Computed values

Within optB88-vdW//r2SCAN+rVV10, the reaction [C6H6N]* + MoO2Cl2 → Cl* + [C6H6N]MoO2Cl at a full inhibitor layer of aniline (bound by aniline + NH2* → C6H6N* + NH3; 3.8 per nm²) on aminated (001) surface of monoclinic HfO2 with bridging NH2 and OH densities of 3.8 and 3.8 nm⁻², respectively (1.06 nm² cell) (remark: not checked against measurements; the slab has a lower form) is found to have a reaction energy with the products still adsorbed, referenced to the separated reactants of -0.29 eV and a net reaction energy with reactants and products at infinite separation of 0.74 eV.